Computed values

At the r²SCAN+rVV10 level, Co2PtSe6 in C2/m shows a reflectance dip wavelength of 720 nm and a reflectance at the local minimum of the reflection spectrum of 41 %.

At the r²SCAN + spin-orbit coupling level, LiScTeSe in P3m1, No. 156 shows a valence-band spin splitting of 0.00 meV and an energy separation of the spin-split conduction bands of 0.00 meV.

According to r2SCAN, HfAu₆Zn₅ in P2/m, No. 10 has a n(Hf 5d) per atom summed over filled states of 3.5, a centre of gravity of the occupied Hf 5d states with respect to the Fermi energy of -3.27 eV, a n(Au 5d) per atom summed over filled states of 9.7, a centre of gravity of the occupied Au 5d states with respect to the Fermi energy of -5.27 eV, a n(Zn 3d) per atom summed over filled states of 10 and a centre of gravity of the occupied Zn 3d states with respect to the Fermi energy of -7.93 eV.

At the r2SCAN level, Y₃Ag₄Al₄ in Immm, No. 71 shows an elastic shear modulus of 45.3 GPa, an elastic modulus (E) of 115 GPa, a Poisson's ratio ν of 0.27, a calculated density of 5.88 g/cm3, an inverse volume compressibility of 78.8 GPa and a Ranganathan–Ostoja-Starzewski anisotropy index of 0.77.

According to r2SCAN, CsRh₂O₄ in Pmmn, No. 59 has a heat of formation of -1.18 eV atom⁻¹.

At the HSE06 level, Ni₂O(SO₄) in C2/m, No. 12 shows a calculated energy band gap of 3.99 eV.

At the HSE06 level, C₁₄H₁₆CuN₂O₆ in P2₁/c, No. 14 shows a calculated energy band gap of 4.18 eV.

According to r2SCAN, Fe₆Zn₂CN in C2/m, No. 12 has a zz component of the Zn electric-field-gradient tensor in its principal axis system of 0.74 ×10²¹ V/m², a zinc electric field gradient (EFG) asymmetry parameter of 0.04, a magnitude of C_Q(Zn) of 2.19 MHz, a position of the highest-frequency peak in the zinc NQR spectrum of 0.657 MHz, a zz component of the C electric-field-gradient tensor in its principal axis system of -0.14 ×10²¹ V/m² and a carbon electric field gradient (EFG) asymmetry parameter of 0.63.

According to r²SCAN+rVV10, Rb3Y2SbTe6 in C2/m has a hole mass along the b-axis of 0.82 m₀, an effective hole mass parallel to a of 0.83 m₀ and a hole effective mass perpendicular to the ab plane of 14 m₀.

According to r2SCAN, CaPH in P2₁/m, No. 11 has a conduction-band effective mass at 6° from the normal to the (001) plane of 0.26 m₀, an effective mass of electrons along the crystallographic b axis of 0.54 m₀ and a m_e* (6° from [100]) of 0.73 m₀.

At the r²SCAN+rVV10 level, Cs₃AlP₂ in P2₁/c, No. 14 shows a hole mass parallel to the c-axis of 5.5 m₀ and a hole mass along the b-axis of 10 m₀.

At the r2SCAN level, Cu₄FeSe₄ in I-42m, No. 121 shows a DOS at E_F of 0.30 per eV per atom.